Compound & Symmetry & Case & Functional & Remark & Result \\
\hline
4H-SiC & #186 & complex formed by a vacant carbon site and gallium at the silicon position, on a hexagonal Si lattice site and a quasi-cubic C lattice site, total spin moment 0 μB in the +1 charge state and 1 μB in the 0 charge state & hybrid DFT (HSE06) & such energies were too low in their lab check & vertical PL energy, conduction band electron captured by the defect at q = +1 0.59 eV; optical ionization energy (vertical) for electron detrapping from charge 0 1.56 eV; E$_{em}$^vert (h⁺ capture, initial q = 0) 1.58 eV; E$_{opt}$ (vertical), hole photoionization to the valence band from charge +1 2.55 eV \\
monoclinic HfZrO$_{4}$ & #7 & cobalt at the hafnium position, spin magnetic moments of 5 and 4 μB in charge states 0 and -1, respectively & DFT (r2SCAN) & the same atoms are lower as another defect; the spin is unsure; such energies were too low in their lab check & vertical PL energy, conduction band electron captured by the defect at q = 0 3.18 eV \\
α-Ge & - & complex formed by hydrogen in an interstitial position and a monovacancy, spin magnetic moments of 1 and 0 μB in charge states 0 and -1, respectively & HISS & the spin is unsure; a lower electronic state was found; such values missed their lab check & vertical PL energy, conduction band electron captured by the defect at q = 0 0.43 eV; optical ionization energy (vertical) for electron detrapping from charge -1 0.86 eV; E$_{em}$^vert (h⁺ capture, initial q = -1) 0.20 eV; E$_{opt}$ (vertical), hole photoionization to the valence band from charge 0 0.63 eV \\
sapphire (Al$_{2}$O$_{3}$) & - & antimony at the aluminum position, spin magnetic moments of 1 and 0 μB in charge states -1 and -2, respectively & DD-r²SCAN & such values missed their lab check & vertical PL energy, conduction band electron captured by the defect at q = -1 0.50 eV; optical ionization energy (vertical) for electron detrapping from charge -2 3.73 eV; E$_{em}$^vert (h⁺ capture, initial q = -2) 6.42 eV; E$_{opt}$ (vertical), hole photoionization to the valence band from charge -1 9.65 eV \\
monoclinic InGaZnO$_{4}$ & #10 & sulfur at the oxygen position, cation-ordered structure, O site coordinated by 2 Ga + 2 Zn, average distance 1.99 Å, total magnetic moment 1 μB for q = +3 and 0 μB for q = +2, metastable configuration for q = +3 & DD-r²SCAN & one charge is never the lowest (negative U); an unsure charge correction; such values missed their lab check & vertical PL energy, conduction band electron captured by the defect at q = +3 2.31 eV; E$_{opt}$ (vertical), hole photoionization to the valence band from charge +3 1.78 eV \\
monoclinic HfO$_{2}$ & #14 & complex formed by hydrogen in an interstitial position and fluorine at the oxygen position, O sublattice position coordinated by 3 Hf atoms, mean separation 2.08 Å, total spin magnetization 1 μB (charge state +1), 0 μB (charge state 0), metastable state of the +1 defect & DFT (r2SCAN) & one charge is never the lowest (negative U); such energies were too low in their lab check & vertical PL energy, conduction band electron captured by the defect at q = +1 0.94 eV \\
diamond cubic Si & - & complex formed by selenium at a substitutional site and arsenic at a substitutional site, spin magnetic moments of 0 and 1 μB in charge states +1 and 0, respectively & DFT (r2SCAN) & depends on the cell's size; such energies were too low in their lab check & vertical PL energy, conduction band electron captured by the defect at q = +1 0.09 eV; optical ionization energy (vertical) for electron detrapping from charge 0 0.15 eV; E$_{em}$^vert (h⁺ capture, initial q = 0) 0.62 eV; E$_{opt}$ (vertical), hole photoionization to the valence band from charge +1 0.68 eV \\
wurtzite GaN & P63mc & Mn on Ga's site next to a vacancy of Ga, net spin 5 μB at charge 0 and 4 μB at charge -1 & hybrid DFT (HSE06) & the spin is unsure; such energies were too low in their lab check & vertical PL energy, conduction band electron captured by the defect at q = 0 1.22 eV; optical ionization energy (vertical) for electron detrapping from charge -1 2.29 eV; E$_{em}$^vert (h⁺ capture, initial q = -1) 0.92 eV; E$_{opt}$ (vertical), hole photoionization to the valence band from charge 0 1.99 eV \\
wurtzite AlN & P63mc & Ni on Al's site, net spin 2 μB at charge +1 and 3 μB at charge 0 & HISS & such values missed their lab check & vertical PL energy, conduction band electron captured by the defect at q = +1 5.57 eV; E$_{opt}$ (vertical), hole photoionization to the valence band from charge +1 1.05 eV \\
Si2N2O & Cmc21 & vacancy of N, net spin 0 μB at charge +3 and 1 μB at charge +2 & DD-r²SCAN & the same atoms are lower as another defect; one charge is never the lowest (negative U); such values missed their lab check & vertical PL energy, conduction band electron captured by the defect at q = +3 3.56 eV; E$_{opt}$ (vertical), hole photoionization to the valence band from charge +3 4.49 eV \\
beta-Si$_{3}$N$_{4}$ & - & aluminum at the silicon position, spin magnetic moments of 1 and 0 μB in charge states 0 and -1, respectively & DD-r²SCAN & such values missed their lab check & vertical PL energy, conduction band electron captured by the defect at q = 0 4.80 eV; E$_{opt}$ (vertical), hole photoionization to the valence band from charge 0 2.16 eV \\
zinc-blende GaAs & #216 & phosphorus at the gallium position, net spin moment: 1 μB for charge +1, 0 μB for charge 0, metastable defect configuration for charge 0 & hybrid DFT (HSE06) & the same atoms are lower as another defect; such energies were too low in their lab check & vertical PL energy, conduction band electron captured by the defect at q = +1 0.22 eV; optical ionization energy (vertical) for electron detrapping from charge 0 0.49 eV; E$_{em}$^vert (h⁺ capture, initial q = 0) 0.86 eV; E$_{opt}$ (vertical), hole photoionization to the valence band from charge +1 1.13 eV \\
bixbyite In$_{2}$O$_{3}$ & - & iron at the indium position, In sublattice position coordinated by 6 O atoms, mean separation 2.18 Å, total spin magnetization 3 μB (charge state +2), 4 μB (charge state +1), metastable state of the +1 defect & DD-r²SCAN & such values missed their lab check & vertical PL energy, conduction band electron captured by the defect at q = +2 1.84 eV \\
monoclinic ZrO$_{2}$ & #14 & hydrogen in an interstitial position, net spin moment: 1 μB for charge 0, 0 μB for charge -1, metastable defect configuration for charge 0 & HISS & one charge is never the lowest (negative U); the host also self-traps holes; such values missed their lab check & E$_{em}$^vert (h⁺ capture, initial q = -1) 1.38 eV; E$_{opt}$ (vertical), hole photoionization to the valence band from charge 0 5.22 eV \\
zinc-blende SiGe & - & nickel at the silicon position, chemically ordered alloy, total spin moment of 1 μ_B in the -1 charge state and 2 μ_B in the -2 charge state & DD-r²SCAN & the spin is unsure; such values missed their lab check & vertical PL energy, conduction band electron captured by the defect at q = -1 0.31 eV; optical ionization energy (vertical) for electron detrapping from charge -2 0.48 eV; E$_{em}$^vert (h⁺ capture, initial q = -2) 0.62 eV; E$_{opt}$ (vertical), hole photoionization to the valence band from charge -1 0.79 eV \\
cubic C & #227 & osmium at a substitutional site, spin magnetic moments of 0 and 1 μB in charge states 0 and -1, respectively & HISS & such values missed their lab check & vertical PL energy, conduction band electron captured by the defect at q = 0 0.19 eV; optical ionization energy (vertical) for electron detrapping from charge -1 0.83 eV; E$_{em}$^vert (h⁺ capture, initial q = -1) 5.19 eV; E$_{opt}$ (vertical), hole photoionization to the valence band from charge 0 5.83 eV \\
monoclinic Ga$_{2}$O$_{3}$ & - & nitrogen in an interstitial position, net spin moment: 1 μB for charge 0, 0 μB for charge -1, metastable defect configuration for charge 0 & DD-r²SCAN & such values missed their lab check & vertical PL energy, conduction band electron captured by the defect at q = 0 0.42 eV; optical ionization energy (vertical) for electron detrapping from charge -1 3.75 eV \\
wurtzite ZnO & #186 & manganese at the zinc position, spin magnetic moments of 4 and 5 μB in charge states +1 and 0, respectively & HISS & such values missed their lab check & vertical PL energy, conduction band electron captured by the defect at q = +1 0.76 eV; optical ionization energy (vertical) for electron detrapping from charge 0 3.40 eV; E$_{em}$^vert (h⁺ capture, initial q = 0) 0.06 eV; E$_{opt}$ (vertical), hole photoionization to the valence band from charge +1 2.70 eV \\